[CCSD(T)//ωB97X-D3(BJ)] gas-phase dissociative electron attachment e⁻ + AlHEt → AlH⁻ + C2H5 (remark: not checked against measurements): minimum energy thermochemically required for the reaction at 0 K = 1.48 eV
[r2SCAN+rVV10] δ-ZnCl2(100), ligand transfer Cl* + HCOOH → HCOO* + HCl, which hands HCOO to a top Zn atom (originally bonded to 4 Cl), 1.82 nm² cell: ΔE_ZPE for the barrier measured from the adsorbed state = -0.13 eV, difference in zero-point vibrational energy between the transition state and the separated reactants = -0.09 eV, ZPE correction to the adsorption energy before reaction = 0.05 eV, ZPE correction to the reaction energy (separated reactants → separated products) = -0.11 eV
[ωB97M-V//ωB97X-D3(BJ)] gaseous Mo(PF3)⁻, quartet, anion of: (trifluorophosphine)molybdenum (remark: a ground state's spin is unsure; spin-contaminated): ΔE_elec(sextet − quartet) = 0.09 eV
[scalar-relativistic ωB97M-V] free pair of neutral helium and mercury atoms, lowest state found, E(AB) − E(A) − E(B) (remark: not checked against measurements): interaction energy at a separation of 1.4 Å = 5.878 eV, interaction energy at a separation of 1.5 Å = 4.243 eV, interaction energy at a separation of 1.6 Å = 3.098 eV, interaction energy at a separation of 1.8 Å = 1.687 eV, interaction energy at a separation of 2 Å = 0.927 eV, interaction energy at a separation of 2.2 Å = 0.506 eV
[RPBE-D3//r2SCAN+rVV10] atomic F adsorbed on Si(100)-(2×1), with one OH and one H on each dimer, and every OH on the same side of the row, coverage 0.85 per nm² (remark: not checked against measurements; a bond of the surface opens): adsorption energy E_ads (negative = exothermic) = -3.78 eV, adsorption energy with respect to 1/2 F₂(g) = -2.80 eV
[HSE06 on r2SCAN geometries] a-InGaZnO₄ (cooling rate 270 K/ps), Ga atom (bonded to 4 O; 3.14 Å from the defect) at interstitial H (charge +1; as a hydroxyl; nearest metals Zn at 2.6 Å, Zn at 2.6 Å, Zn at 2.7 Å, In at 2.9 Å and Ga at 3.1 Å) (remark: such values missed their lab check; a learned potential made the glass): C_Q(⁷¹Ga) = -25.1 MHz
[r2SCAN+rVV10] polar orthorhombic (Pca21) Hf0.5Zr0.5O2 with Y on 6.25% of the cation sites and Ta on 6.25% of the cation sites, stress-free, one quasi-random Hf14Zr14Y2Ta2O64 cell: average transverse effective charge Z*T of Y = 4.01 e, average transverse effective charge Z*T of Hf = 5.25 e, average transverse effective charge Z*T of Zr = 5.34 e, average transverse effective charge Z*T of Ta = 6.23 e, average transverse effective charge Z*T of O = -2.64 e
[PBE0-D3(BJ)//ωB97X-D3(BJ)] intermediate of the gas-phase oxidative addition Ir(EtCp) + CH4 → IrH(EtCp)(CH3), triplet, both the breaking and the forming bonds present (remark: not checked against measurements; strong spin-orbit coupling is left out): enthalpy change from the free reactants at 298 K = -78.3 kJ/mol